DFT results

Crystal	Symmetry	Case	Functional	Remark	Result	experimental value
orthorhombic ordered Ga0.5Al0.5N	No. 31	(100) face, film 7.9 angstroms in thickness	HSE06@PBE	-	electron affinity χ 3.25 eV	-
orthorhombic NiTiGeSi	No. 31	(100) face, film 7.7 angstroms in thickness	DFT (PBE)	-	surface formation energy 1.15 J m-2	-
Mg3Zn2O5	C2/m	-	DFT (PBEsol)	-	bulk modulus 170 GPa	-
ReTiMo2Te8	Pmm2	-	rVV10	-	unit cell dimension a 3.658 Å; lattice parameter b 13.89 Å; unit-cell edge length c 6.327 Å	-
wurtzite cadmium sulfide	No. 186	(11-20) face, film 6.2 angstroms in thickness	DFT (PBEsol)	-	ionisation energy 6.09 eV	CdS (P63mc): ionisation energy 7.21 eV
monoclinic ZnCuS4	No. 14	-	PET-OMat-S (machine-learned potential)	-	Hill-averaged shear modulus G_H 24.59 GPa; Young's modulus (Voigt–Reuss–Hill average) 66.05 GPa; highest Γ-point phonon frequency of the simulation cell 492.8 cm^-1; polycrystalline Poisson's ratio ν (Hill average) 0.343; isotropic aggregate V_P 4.985 km s⁻¹; shear sound speed (polycrystalline) 2.435 km s⁻¹	-
rhombohedral tetratantalum hafnium pentacarbide	No. 166	neutral hafnium vacancy defect (VHf), 40-atom supercell, referenced to the pure elements	r2SCAN meta-GGA	-	formation energy E_f 5.99 eV	-
orthorhombic Zn3AlPd2Pt2	No. 42	-	DFT (PBEsol)	-	average distance between Al and its 12 nearest neighbours 2.711 Å	-
tetragonal CoMnEuAs2	No. 119	-	DFT (PBEsol)	doubtful	N(E) within ~0.4 eV of E_F 1.168 states/eV per atom; spin polarization ratio near the Fermi energy 43.93 %	-
Au2CdHfSn2	R3m	(11-20) surface, 4.6 Å film	revPBE	doubtful: it includes the strain energy of another functional's geometry	surface formation energy 0.84 J m-2	-
trigonal ordered In0.75Ga0.25Te0.5Se0.5	No. 156	silicon substituting for indium (SiIn) (next to 1 Ga and 3 Te), 16.7% Si substitution	PBE+D3(BJ)	-	calculated energy gap between occupied and unoccupied states 0.000 eV	-
tetragonal germanium disulfide	No. 122	neutral germanium vacancy defect (VGe), 24 atoms/cell	DFT (PBE)	-	average outward displacement of the defect's nearest neighbors -0.661 Å; largest displacement magnitude among host-lattice atoms 0.946 Å	-
MgO	Fm-3m	(001) surface, 8.4 Å film	DFT-LDA	-	calculated lowest direct bandgap 4.014 eV	bulk MgO (rock-salt, Fm-3m): band gap 8.0 eV (approximate value)
rhombohedral CoCdTe2	No. 160	-	DFT (PBEsol)	not the ground state	volume 28.0 A^3/atom	-
gallium(II) sulfide	-	2D slab	HSE06@PBE	-	calculated maximum bandgap in the neighbourhood of the Fermi energy 3.232 eV; calculated energy gap between occupied and unoccupied states 3.232 eV	-
cubic lithium antimonide	-	(110) face, film 13.9 angstroms in thickness	DFT (PBEsol)	-	ionisation energy 3.92 eV	Li3Sb (α, Na3As type, P63/mmc): ionisation energy 3.9 eV (photoemissive threshold)